Computed values

- Ti2NbMoC4 [R-3m]: PBEsol bulk modulus K 304 GPa
- MoRhCo2 [P3m1]: PBEsol longitudinal wave velocity of the polycrystalline aggregate 5.875 km s⁻¹, transverse sound velocity vt of the polycrystalline aggregate 3.069 km s⁻¹, Debye temperature from elastic wave velocities 440.1 K